First-principles data

trigonal Ti<sub>6</sub>O<sub>7</sub> (P3<sub>1</sub>21, No. 152) by r²SCAN → V/N 10.6 Å3/atom
rhombohedral CuAl<sub>3</sub>O<sub>6</sub> (R-3, No. 148) by r²SCAN → bulk modulus B 240 GPa
orthorhombic BaCd<sub>4</sub>Al<sub>12</sub>Se<sub>9</sub>S<sub>12</sub> (Pmn2<sub>1</sub>, No. 31) by r2SCAN+rVV10 → V/N 23.9 Å3/atom
NaGa3Si (I4mm), no spin by r²SCAN → V/N 19.5 Å3/atom
tetragonal ZnGeN<sub>2</sub> (100) (P-4m2, No. 115) by r²SCAN → surface energy σ 2.23 J/m^2
cubic Co<sub>8</sub>Ni<sub>13</sub>B<sub>6</sub>Sb<sub>2</sub> (Fm-3m, No. 225) by r²SCAN → net magnetic moment μ 0.29 μB per atom
tetragonal Li<sub>2</sub>MgNi (P4mm, No. 99) by r²SCAN → D<sub>calc</sub> 2.52 g/cc, energy of cohesion 2.35 eV atom⁻¹, Fermi-level density of states 0.373 per eV per atom
trigonal Sr<sub>14</sub>Mg<sub>27</sub>Sb<sub>28</sub> (P3, No. 143) by r²SCAN → average energy of a set of vacancies 1.74 eV
orthorhombic Ru<sub>3</sub>SeS<sub>5</sub> (Pmn2<sub>1</sub>, No. 31) by HSE06 → calculated bandgap energy 1.61 eV
Nb2BC (Cmcm) by r²SCAN → V/N 11.5 Å3/atom
orthorhombic PtTi<sub>5</sub>O<sub>12</sub> (131) (F222, No. 22), on: cation by r2SCAN+U → adsorption energy of NH<sub>3</sub> at a cation site -2.38 eV
hexagonal LaO(NO<sub>3</sub>) (P-62m, No. 189), (10-10) slab by r²SCAN → semilocal ionization energy 6.92 eV, semi-local DFT electron affinity (EA) 4.69 eV
orthorhombic CuBS<sub>2</sub> (100) (Pna2<sub>1</sub>, No. 33) by r2SCAN+rVV10 → surface energy σ 0.54 J/m^2
tetragonal InBrF<sub>2</sub> (I4<sub>1</sub>/amd, No. 141) by r2SCAN+rVV10 → net magnetic moment μ 0.00 μB per atom
B6AsP5 (P3m1), interstitial H by r2SCAN, against HSE06's band edges → donor ionisation energy (E<sub>C</sub> − E<sub>D</sub>) 1.08 eV, acceptor level above the VBM 0.59 eV, depth of the defect's deepest level from the nearer band edge 0.59 eV, formation energy of interstitial H⁺ with the Fermi level at the valence band maximum 2.84 eV
tetragonal NiPd<sub>4</sub>Pt<sub>3</sub> (I4/mmm, No. 139) by r²SCAN → net magnetic moment μ 0.00 μB per atom